DFT results

Formula  Symmetry  Theory  Remark  Energy of mixing from Ga6P2As3Sb and Ga6N2As3Sb in the Cm structure [meV/atom]
Ga$_{6}$PNAs$_{3}$Sb  Cm  r²SCAN  doubtful: it includes the strain energy of another functional's geometry  -7.067